Computed values

When an In-on-Zn substitution (In_Zn) in rhombohedral ordered Zn0.5Cd0.5Te (space group R3m) (1 in 7) is calculated with DFT (PBEsol) (remark: doubtful), the substitution energy E_sub is 0.73 eV.
When Al substituting for Ge in Co2Ge (space group P4/nmm) (1 in 8) is calculated with DFT (PBEsol), the substitution energy E_sub is 0.11 eV.
We ran DFT-LDA on Hg substituting for In (site 2 of 2) in In3AlAs2Sb2 (space group Amm2) (1 in 12) (remark: doubtful: it includes the strain energy of another functional's geometry) and found that its substitution energy E_sub is 0.79 eV.
When an Ir-on-Ru substitution (Ir_Ru) (next to 1 Ag, 7 Al, 2 Co and 4 Ru) in monoclinic Ru3CoAgAl5 (space group Cm) (1 in 9) is calculated with PET-OMat-S (machine-learned potential), the substitution energy E_sub is -0.43 eV.
We ran r²SCAN+rVV10 on a Ti-on-Ru substitution (Ti_Ru) in B20 RuGe (space group P213) (1 in 16) and found that its substitution energy E_sub is -0.70 eV.
We ran r²SCAN+SOC on a Hg-on-In substitution (Hg_In) in tetragonal Ti3Ir4In (space group P4/mmm) (1 in 4) and found that its substitution energy E_sub is 0.89 eV.
We ran DFT-LDA on an Al-on-S substitution (Al_S) in rhombohedral GaS (space group R-3m) (1 in 26) (remark: doubtful: it includes the strain energy of another functional's geometry) and found that its substitution energy E_sub is 4.11 eV.
We ran DFT-LDA on a N-on-S substitution (N_S) (next to 3 Mo) in monoclinic TiMo3S2Se6 (space group Cm) (1 in 4) (remark: doubtful: it includes the strain energy of another functional's geometry) and found that its substitution energy E_sub is 1.18 eV.